Simulation summary

AlAs, C_As–V_As pair, charge +2, Cs symmetry
functional: RPBE at r2SCAN's lattice
remark: the structure may be metastable in r2SCAN
⟨d(C–Al)⟩ (defect C, 3 neighbors, 64-site cell, 1 k-point): 1.996 angstrom

AlN, C_N–S_N pair, charge +1, Cs symmetry
functional: r²SCAN
⟨d(C–Al)⟩ over 3 Al neighbors of the defect C: 1.932 angstrom
total spin moment m_spin: 1 Bohr magnetons